{"compound": "Sc2Bi", "space_group": "P4/nmm", "method": "r²SCAN", "states at the Fermi level per eV per atom of its element (Sc 3d)": 0.86, "states at the Fermi level per eV per atom of its element (Bi 6s)": 0.004, "states at the Fermi level per eV per atom of its element (Bi 6p)": 0.055}
{"compound": "Rb2Ac2NpS6", "space_group": "C2/m, #12", "method": "r2SCAN+rVV10", "hole mass (along b) [m_e]": 3.1, "hole mass (along a) [m_e]": 5.4}
{"compound": "Pd2Pt9Sb", "space_group": "P4/mmm", "system": "121Sb Mössbauer spectrum", "method": "r²SCAN", "isomer shift against InSb (Sb) [mm/s]": 1.24, "quadrupole coupling (Sb) [mm/s]": 0.98, "field gradient Vzz (Sb) [×10²¹ V/m²]": -2.23, "field gradient's asymmetry (Sb)": 0.00}
{"compound": "La2Au4ZnGe3", "space_group": "P-4m2, #115", "method": "r²SCAN", "volume [Å³/atom]": 20.8}
{"compound": "Ti3Co2Ni", "space_group": "P-3m1", "method": "r²SCAN", "magnetic moment [μB/atom]": 0.07}
{"compound": "CuCrV4O12", "space_group": "C2", "method": "r2SCAN+U shifted to the HSE06 gap", "computed onset above band gap [eV]": 0.09, "onset of direct absorption at 10 per μm [eV]": 1.64, "direct absorption at 589 nm [per μm]": 16, "efficiency of an ideal solar cell 0.5 μm thick by direct absorption [%]": 29.6}
{"compound": "TaIrGa", "space_group": "P-62m, #189", "system": "iridium-193 Mössbauer spectra", "method": "r²SCAN", "mean isomer shift against Ir metal [mm/s]": 0.49}
{"compound": "CeSn2I8", "space_group": "C2/m, #12", "method": "r2SCAN+rVV10", "nearest neighbours (Sn–I) [Å]": 2.80, "nearest neighbours (Ce–I) [Å]": 3.01}